Q: What does HSE06-D3(BJ)//r²SCAN+rVV10 with a ωB97M-V cluster correction give for the reaction SiH2Cl2(g) → SiHCl2* + H* (dissociative adsorption) at the two atoms of one dimer (bare Si and bare Si) on 2×1-reconstructed Si(001), otherwise Cl-terminated (2.36 nm² slab cell) (remark: r2SCAN+rVV10 missed its lab check on barriers)?
A: The surface reaction barrier from the adsorbed reactant, E_act is 0.57 eV, the apparent activation energy (TS relative to the separated reactants) is -0.23 eV, the backward reaction barrier is 2.13 eV and the ΔE‡_overall, largest rise from any state to a subsequent one is 0.57 eV.

Q: What does RPBE//r²SCAN+rVV10 give for the etch step (*O)Si(CH3)3 + H2O(g) → *OH + Si(CH3)3(OH)(g) (H2O breaking the last Si-O back bond) on single-silanol-terminated (101) surface of α-cristobalite SiO2 with a hydroxyl density of 4.9 nm⁻² (periodic slab with a lateral area of 1.63 nm²) (remark: r2SCAN+rVV10 missed its lab check on barriers)?
A: The E(TS) − E(adsorbed reactants) is 1.60 eV, the E(TS) − E(separated reactants) is 1.47 eV and the activation energy of the reverse reaction starting from the adsorbed products is 1.77 eV.

Q: What does r²SCAN+rVV10 give for the etch step (*Ge)(*GeCl)(*Si)SiCl + Cl(g) → (*Ge)(*Si)SiCl2 + *GeCl• (Cl• breaking the Si-Ge dimer bond, from the Si side) on Si0.5Ge0.5(100)-(2×1) surface, each dimer atom capped by one Cl (lateral cell area of 1.22 nm²) (remark: this method missed its lab check on barriers; no saddle was found; one random arrangement of the alloy; semilocal DFT tends to lower or remove radicals' barriers; the barrier from the intact adsorbed state is unknown)?
A: The activation energy referenced to the starting configuration of the path is 0.00 eV.

Task: estimate the rev-vdW-DF2//r²SCAN+rVV10 result for the etch step *Hf + *OH + HBr(g) → *Hf-Br + H2O(g) (HBr turning OH into H2O) on aminated m-HfO2(001) with 3.8 bridging NH2 and 3.8 bridging OH per nm² (lateral cell area of 1.06 nm²) (remark: not checked against measurements; a lower path may exist; the surface is metastable, as it has a lower form).
Answer: forward activation barrier starting from the adsorbed reactant 0.11 eV and energy of the transition state relative to the isolated reactants -0.17 eV

Q: What does RPBE//r²SCAN+rVV10 give for the reaction O-H* + InEt3 → O-InEt2* + C2H6 (first ligand exchange) on hydroxylated rutile SnO2(110) with 4.7 terminal OH and 4.7 bridging OH per nm² (1.29 nm² slab cell) (remark: r2SCAN+rVV10 missed its lab check on barriers; a lower path may exist; other bonds change too; sensitive to the slab's thickness)?
A: The surface reaction barrier from the adsorbed reactant, E_act is 0.21 eV, the apparent activation energy (TS relative to the separated reactants) is 0.92 eV, the reverse reaction barrier relative to the adsorbed product state is 1.80 eV and the overall kinetic barrier for reaction and desorption (largest cumulative climb between any state and a later one) is 0.92 eV.

Task: estimate the HSE06-D3(BJ)//r²SCAN+rVV10 result for the reaction GaCl3(g) → GaCl2* + Cl* (dissociative adsorption; GaCl2 goes to the N atom and Cl to the Al atom) at two bonded surface atoms (bare Al and bare N) on clean (10-10) face of AlN (1.23 nm² slab cell) (remark: r2SCAN+rVV10 missed its lab check on barriers; a higher saddle may lie on the way; the saddle covers only a later part of the step; the saddle may be that of another motion).
Answer: surface reaction barrier from the adsorbed reactant, E_act 0.12 eV, apparent activation energy (TS relative to the separated reactants) -4.13 eV and backward reaction barrier 0.25 eV

Task: estimate the rev-vdW-DF2//r²SCAN+rVV10 result for the reaction O-H* + Hf(NEtMe)4 → O-Hf(NEtMe)3* + HNEtMe (first ligand exchange) on hydroxylated wurtzite ZnO(10-10), with 3.0 terminal OH, 3.0 bridging OH and 3.0 H2O per nm² (1.34 nm² slab cell) (remark: r2SCAN+rVV10 missed its lab check on barriers; a barrierless path may exist).
Answer: surface reaction barrier from the adsorbed reactant, E_act 0.02 eV, apparent activation energy (TS relative to the separated reactants) -1.08 eV and reverse reaction barrier relative to the adsorbed product state 0.19 eV

Q: What does rev-vdW-DF2//r²SCAN+rVV10 give for the reaction O-H* + Mo(C6H6)2 → O-Mo(C6H6)(C6H6·H)* on native oxide of tungsten, modeled as amorphous WO3 with 4.1 OH per nm² (lateral cell area: 1.46 nm²) (remark: r2SCAN+rVV10 missed its lab check on barriers; a lower path may exist; a spin crossing wasn't calculated; an electron probably moves on adsorption; may be too low, as electrons probably enter the slab's coarsely sampled conduction band; one patch of a glass that a learned potential made; the adsorbed molecule is an ion; the path was followed in a higher electronic state)?
A: The ETS − EIS, with the adsorbed state as initial state (IS) is 1.16 eV.

Q: What does r²SCAN+rVV10 give for the reaction Zr(NMe2)4 → C8H23N4Zr* + H* (by C-H scission; Zr(NMe2)4 = tetrakis(dimethylamido)zirconium) on clean Ru(0001) (lateral cell area: 1.01 nm²) (remark: this method missed its lab check on barriers; crowded by its periodic images)?
A: The ETS − EIS, with the adsorbed state as initial state (IS) is 0.42 eV and the apparent barrier (transition state vs. separated reactants) is -3.69 eV.

Q: What does HSE06-D3(BJ)//r²SCAN+rVV10 give for the reaction O-H* + O-MoCl4* → (O)2MoCl3* + HCl (later ligand exchange; following O-H* + MoCl5 → O-MoCl4* + HCl; the grafted Mo is bonded to one O of the surface) on hydroxylated (0001) surface of α-Al2O3 with a bridging OH density of 15.3 nm⁻² (1.37 nm² slab cell) (remark: r2SCAN+rVV10 missed its lab check on barriers)?
A: The activation energy Ea is 1.10 eV.

Q: What does optB88-vdW//r²SCAN+rVV10 give for the reaction N-H* + Si2H6 → N-SiH3* + SiH4 on amorphous Si3N4, surface groups: 4.3 NH2/nm² + 4.3 NH/nm² (lateral cell area: 1.16 nm²) (remark: r2SCAN+rVV10 missed its lab check on barriers; a lower path may exist; its edge-sharing tetrahedra may be unusually reactive; one patch of a glass that a learned potential made; the slab has a lower form)?
A: The ETS − EIS, with the adsorbed state as initial state (IS) is 1.39 eV and the apparent barrier (transition state vs. separated reactants) is 0.80 eV.

Task: estimate the r²SCAN+rVV10 result for the reaction O-H* + BCl3 → O-BCl2* + HCl (first ligand exchange) on amorphous InGaZnO4 with a surface OH density of 6.9 nm⁻² (periodic cell with a 1.16 nm² cross section) (remark: this method missed its lab check on barriers; a higher saddle may lie on the way; one patch of a glass that a learned potential made; other bonds change too; the products lie above the transition state; the saddle covers only part of the step).
Answer: E(TS) − E(adsorbed reactants) 0.91 eV, ΔE‡ relative to separated reactants -1.51 eV and overall kinetic barrier (largest E_later − E_earlier over all pairs of states, counting desorption) 1.39 eV

Task: estimate the HSE06-D3(BJ)//r²SCAN+rVV10 result for the ligand transfer F* + SOCl2 → Cl* + SOFCl, which hands Cl to a top Hf atom (originally bonded to 6 F) on HfF4 (100) surface (lateral cell area of 1.52 nm²) (remark: r2SCAN+rVV10 missed its lab check on barriers; a higher saddle may lie on the way; a lower path may exist).
Answer: forward activation barrier starting from the adsorbed reactant 1.33 eV, energy of the transition state relative to the isolated reactants 0.21 eV, activation energy of the reverse reaction, measured from the adsorbed products 0.39 eV and overall barrier height with desorption, max(Ej − Ei) for state j after state i 1.33 eV

Q: What does optB88-vdW//r²SCAN+rVV10 give for the reaction Mo(NMe2)4 → C8H23MoN4* + H* (by C-H scission; Mo(NMe2)4 = tetrakis(dimethylamido)molybdenum) on clean Mo(110) (lateral cell area: 1.12 nm²) (remark: r2SCAN+rVV10 missed its lab check on barriers; other bonds change too; the adsorbed molecule has a nearly broken bond)?
A: The ETS − EIS, with the adsorbed state as initial state (IS) is 0.45 eV.

Q: What does rev-vdW-DF2//r²SCAN+rVV10 give for the reaction C2H5S* → C2H4 + SH* at a full inhibitor layer of ethanethiol (bound by EtSH → C2H5S* + ½ H2; 6.1 per nm²) on clean Cu(111) (lateral cell area: 1.48 nm²) (remark: r2SCAN+rVV10 missed its lab check on layers' densities and losses)?
A: The reaction barrier is 1.64 eV, the reaction energy before product desorption is 1.01 eV, the reaction energy with products at infinite separation is 1.25 eV and the by-product desorption energy is 0.23 eV.

Q: What does RPBE//r²SCAN+rVV10 give for the reaction Si3H8(g) → SiH(SiH3)2* + H* (dissociative adsorption) at two bonded surface atoms (bare Ge and bare Ge) on otherwise H-covered Ge(110) (1.36 nm² cell) (remark: r2SCAN+rVV10 missed its lab check on barriers)?
A: The surface reaction barrier from the adsorbed reactant, E_act is 0.73 eV, the apparent activation energy (TS relative to the separated reactants) is 1.04 eV, the backward reaction barrier is 1.68 eV and the ΔE‡_overall, largest rise from any state to a subsequent one is 1.04 eV.

Q: What does RPBE//r²SCAN+rVV10 give for the reaction H2O → OH* + H* (dissociative adsorption) on bare Rh(111) (0.99 nm² cell) (remark: r2SCAN+rVV10 missed its lab check on barriers; its electronic state is in doubt; r2SCAN+rVV10's magnetism here may be an artefact)?
A: The surface reaction barrier from the adsorbed reactant, E_act is 1.01 eV, the apparent activation energy (TS relative to the separated reactants) is 0.95 eV and the backward reaction barrier is 0.80 eV.

Q: What does r²SCAN+rVV10 give for the reaction [CH3O]* + Ru(EtCp)2 → EtCp* + [CH3O]Ru(EtCp) (Ru(EtCp)2 = bis(ethylcyclopentadienyl)ruthenium) at a full inhibitor layer of trimethoxy(propyl)silane (bound by Si(nPr)(OMe)3 → SiC5H13O2* + CH3O*; 1.7 per nm²) on bare TiN(100) (1.78 nm² cell) (remark: not checked against measurements; from a constrained structure, not a true saddle; its electronic state is in doubt)?
A: The ETS − EIS, with the adsorbed state as initial state (IS) is 6.20 eV.

Task: estimate the RPBE//r²SCAN+rVV10 result for the reaction Te (adatom) + Si (top layer) → Te (top layer) + Si (adatom) (an adatom's exchange into the top layer) on clean strained Si(001)-(2×1), ε∥ = −3.0% (2.22 nm² slab cell) (remark: not checked against measurements).
Answer: activation energy Ea 1.66 eV and backward reaction barrier 0.69 eV

Task: estimate the r²SCAN+rVV10 result for the etch step NF3(g) → F (on 1 Ru) + NF2 (on 1 Ru) (NF3 breaking its N-F bond) on bare RuAl(110) (1.00 nm² cell) (remark: not checked against measurements; no saddle was found; r2SCAN+rVV10's magnetism here may be an artefact).
Answer: activation energy referenced to the starting configuration of the path 0.00 eV